rev-vdW-DF2 predicts that C2H5(ads) on IrSi(011) (b < a < c setting) with outermost Si layer has a net Bader charge on the adsorbate of -0.62 e, a work function change on adsorption (one adsorbate per 1.57 nm²) of -0.11 eV and a highest harmonic wavenumber of the adsorbate of 2995 cm-1.